Simulation summary

r2SCAN+rVV10 run on V(110)/In2Si2O7(110) interface (remark: this method failed a lab check: work of separation) finished: work of separation = 3.03 J/m²
r2SCAN+rVV10 run on BaSnF6(11-20)/CuGaS2(101) interface finished: work of separation = 0.242 J/m², shortest distance across = 2.34 Å, interface dipole = -0.000141 eV
r2SCAN+rVV10 run on Ta2C(01-11)/Ir2P(110) interface, fit 4 finished: work of separation = 3.90 J/m², shortest distance across = 2.20 Å, contact potential = -0.561 eV
r2SCAN+rVV10 run on Pm-3m CsCl(100) on I4/mmm Ba4As2O(001) finished: work of separation = 0.254 J/m², shortest distance across = 3.18 Å, interface dipole = 0.288 eV
r2SCAN+rVV10 run on TiN(100)/TiAlN2(001) [rock salt (100)] interface finished: work of separation = 3.88 J/m², shortest distance across = 2.07 Å, contact potential = 1.16 eV
r2SCAN+rVV10 run on WS2(0001)/SrMg2Bi2(0001) interface finished: work of separation = 0.386 J/m², shortest distance across = 2.79 Å, interface dipole = 0.261 eV
r2SCAN+rVV10 run on NbRu(101)/YNiSb(110) interface (remark: this method failed a lab check: work of separation) finished: work of separation = 3.24 J/m²
r2SCAN+rVV10 run on P63/mmc La(0001) on Fm-3m Au(111) finished: work of separation = 3.07 J/m², shortest distance across = 2.94 Å, contact potential = -1.89 eV
r2SCAN+rVV10 run on TbMg(110)/CaF2(110) interface (remark: this method failed a lab check: work of separation) finished: work of separation = 1.05 J/m²
r2SCAN+rVV10 run on Pt(111) on TiO2-ended BaTiO3(001) (cubic perovskite structure) (remark: this method failed a lab check: a work of adhesion's change between two substrates) finished: work of separation = 1.36 J/m², work of adhesion (at most twice the metal's surface energy) = 1.36 J/m², contact angle = 111 degrees
r2SCAN+rVV10 run on Pm-3m YPt3(100) on Im-3m W(100) finished: work of separation = 5.39 J/m², shortest distance across = 2.49 Å, contact potential = 0.749 eV
r2SCAN+rVV10 run on R-3m B6As(10-11) on F-43m BN(110) finished: work of separation = 1.58 J/m², shortest distance across = 1.59 Å, interface dipole = -0.178 eV
r2SCAN+rVV10 run on Im-3m Cr(111) on P-3m1 CaZn2P2(0001) (remark: this method failed a lab check: work of separation) finished: work of separation = 2.62 J/m²
r2SCAN+rVV10 run on CoSi2(111)/Zr2Si(101) interface finished: work of separation = 3.55 J/m², shortest distance across = 2.40 Å, contact potential = 1.89 eV
r2SCAN+rVV10 run on tetragonal MoO2(100)/BaTe2(112) interface (remark: this method failed a lab check: work of separation) finished: work of separation = 0.715 J/m²
r2SCAN+rVV10 run on Fm-3m NbN(100) on P21/c Ca3WO6(010) (remark: this method failed a lab check: work of separation) finished: work of separation = 2.02 J/m²
r2SCAN+rVV10 run on Al(110)/W2C(010) interface finished: work of separation = 4.03 J/m², shortest distance across = 2.04 Å, contact potential = -0.632 eV
r2SCAN+rVV10 run on FePt(001)/V2B3(010) interface finished: work of separation = 4.65 J/m², shortest distance across = 2.30 Å, contact potential = 0.474 eV
r2SCAN+rVV10 run on BaMg2As2(0001)/CaF2(110) interface, fit 3 finished: work of separation = 1.02 J/m², shortest distance across = 2.02 Å, interface dipole = 1.61 eV
r2SCAN+rVV10 run on P41212 Ti5Si4(100) on Pnnm RuSb2(010), fit 3 (remark: this method failed a lab check: work of separation) finished: work of separation = 2.71 J/m²
r2SCAN+rVV10 run on ScAl3N4(010) [wurtzite (11-20)]/InGaN2(010) [wurtzite (10-10)] interface finished: work of separation = 1.91 J/m², shortest distance across = 1.95 Å, interface dipole = -0.499 eV
r2SCAN+rVV10 run on Ru(0001)/MgCO3(10−14) interface (remark: this method failed a lab check: a work of adhesion's change between two substrates) finished: work of separation = 0.670 J/m², work of adhesion (at most twice the metal's surface energy) = 0.670 J/m², contact angle = 142 degrees
r2SCAN+rVV10 run on Sn(100)/HoMg(100) interface, fit 2 finished: work of separation = 2.43 J/m², shortest distance across = 2.94 Å, contact potential = 1.11 eV
r2SCAN+rVV10 run on I4/m Nb4N5(100) on Fm-3m Au(100) finished: work of separation = 1.86 J/m², shortest distance across = 2.40 Å, contact potential = -1.95 eV